DFT results

Q: What does r2SCAN+rVV10 give for a (011)-oriented YBaLiTe<sub>3</sub> surface in #63?
A: The ionization energy is 5.04 eV.

Q: What does r2SCAN+rVV10 give for a (11-20)-oriented AlZnAsSe surface in #160?
A: The ionization energy is 5.79 eV.

Q: What does r2SCAN+rVV10 give for the (100) surface of K2GeTe4 in P21/c?
A: The ionization energy is 4.73 eV.

Q: What does DFT-r2SCAN give for the (111) surface of ZnIn2SnO6 in Ibca?
A: The ionization energy is 6.39 eV.